[HSE06 hybrid DFT] ZrTaAl₄ in F4̄3m (remark: doubtful: it includes the strain energy of another functional's geometry): enthalpy of formation = -0.41 eV/atom
[DFT-LDA] VSn₃ in I4/mmm: density of states within about 0.2 eV of the Fermi energy = 0.966 states/eV per atom, mean Fermi velocity ⟨vF⟩ = 3.604 10⁵ m/s, spin polarization near the Fermi level = 41.11 %
[r2SCAN meta-GGA] ZrNb5N6 in R32: enthalpy of formation = -1.36 eV/atom
[PET-OMAD-S (machine-learned potential)] ramsdellite-type titanium dioxide, +2.4% (100) biaxial strain: strain energy = 8.382 meV atom⁻¹, mean biaxial stress (tension positive) = 4.765 GPa
[DFT-LDA] Al₆PAs₅ in C222: calculated band-gap energy = 1.32 eV
[r2SCAN meta-GGA] Ta₈In in I4/mmm, lattice parameters set to Ta₈Al values: density of states within about 0.2 eV of the Fermi energy = 0.898 states/eV per atom
[HSEsol] ZrVNiSi₃ in Amm2: density of states within about 0.2 eV of the Fermi energy = 0.332 states/eV per atom
[HSE06 hybrid DFT] Li₂HfO₃ (lithium hafnate) in C2/m: enthalpy of formation = -2.93 eV/atom; vs lab value: Li2HfO3 (monoclinic, C2/c): formation enthalpy -1774 kJ/mol (298 K)
[PET-OMat-S (machine-learned potential)] NiAl4 in R-3m: enthalpy of formation = -0.18 eV/atom
[HSE06 hybrid DFT] Pd₅CdSe in P4/mmm, lattice parameters set to Pd₅InSe values: density of states within about 0.2 eV of the Fermi energy = 0.241 states/eV per atom
[HSE12] Mn3HgSe2Te2 in P3m1 (remark: not the ground state): V/N = 30.2 Å³/atom
[r2SCAN meta-GGA] Mo3WO12 in Pm (remark: doubtful: the cell and its end members may not have kept one structure): E_mix (ref. WO₃ and MoO₃, both Pbcm) = 2.506 meV atom⁻¹
[PET-OMat-S (machine-learned potential)] ordered Sr₀.₅Ca₀.₅Br in R3̄m, +3% uniaxial deformation along [11̄00], cell otherwise fixed: wavenumber of the lowest-lying optical phonon at the Brillouin zone centre (negative if imaginary) = 30.31 1/cm
[N12] Ta₂GaB in P6₃/mmc: calculated band-gap energy = 0.00 eV
[r2SCAN+D3(BJ)] SiTe₂ (silicon ditelluride) in Ibam: maximum distance from Si to its first-shell neighbors = 2.522 angstrom
[DFT (PBEsol)] Mg2ScSn in P4/mmm, +1.2% biaxial strain in the (001) plane: wavenumber of the lowest-lying optical phonon at the Brillouin zone centre (negative if imaginary) = 142.4 1/cm
[r2SCAN meta-GGA] Hf2ZrRh in P4/mmm (remark: doubtful): mean Fermi velocity ⟨vF⟩ = 3.186 10⁵ m/s
[SCAN] MgAg₂GeSe₄ in I4̄2m: enthalpy of formation = -0.49 eV/atom
[DFT (PBEsol)] PbGaAlS₄ in P4/nbm: average electron effective mass = 0.21 m₀
[optB88-vdW] In₂Si₂S₃O₃ in P1 (remark: doubtful: it includes the strain energy of another functional's geometry): enthalpy of formation = -1.35 eV/atom
[DFT-LDA] RuZnGa₂ in P4/mmm: density of states within about 0.2 eV of the Fermi energy = 0.514 states/eV per atom, mean Fermi velocity ⟨vF⟩ = 4.736 10⁵ m/s
[PET-OMAD-S (machine-learned potential)] ordered TlBr₀.₆I₀.₄ in C2/m: bulk modulus K = 16 GPa
[r2SCAN+SOC] KICl2 in P63/mmc: harmonic average of the effective mass of holes over crystal directions = 1.811 m₀
[r2SCAN meta-GGA] Sc2GeSe4 in Fd-3m: wavenumber of the lowest-lying optical phonon at the Brillouin zone centre (negative if imaginary) = 71.64 1/cm
[r2SCAN meta-GGA] ordered Sn₀.₂₅Si₀.₇₅O₂ in Immm: average electron effective mass = 0.36 m₀
[DFT (PBEsol)] NdOs₂Al₂B in P4/mmm: ⟨dNN⟩ = 2.356 angstrom, lattice parameter a = 4.187 angstrom
[PET-OMAD-S+D3(BJ) (machine-learned potential)] Al2SSe2 in Cc: bulk modulus K = 39 GPa
[DFT-LDA] LiNbOsPb in F-43m: harmonic average of the effective mass of holes over crystal directions = 0.476 m₀, arithmetic mean of the Voigt and Reuss shear moduli = 59.82 GPa, E_VRH = 161.4 GPa, elastic modulus C11 = 233.7 GPa, elastic modulus C12 = 150.0 GPa
[rVV10+SOC] Na₂RuCl₆ in R3̄: net magnetization = 0.22 μB per atom
[DFT (PBEsol)] BeZnGe₂N₄ in I4̄: elastic modulus C13 = 144.6 GPa, elastic modulus C33 = 300.3 GPa, elastic modulus C44 = 163.4 GPa, ν (Hill average) = 0.244, aggregate compressional wave velocity VP = 7.872 km s⁻¹, speed of sound (shear waves, polycrystal) = 4.580 km s⁻¹
[DFT (PBEsol)] Na₂Se (sodium selenide) in Fdd2: wavenumber of the lowest-lying optical phonon at the Brillouin zone centre (negative if imaginary) = 21.81 1/cm, average ε∞ = 4.402, long-wavelength index of refraction (isotropic average) = 2.098
[DFT (PBEsol)] LaY₃Sb₂Se₂ in Pm, ε_biax = -1.5% in the (100) plane, all other strains zero: density of states within about 0.2 eV of the Fermi energy = 0.402 states/eV per atom, strain energy = 6.127 meV atom⁻¹, mean biaxial stress (tension positive) = -2.518 GPa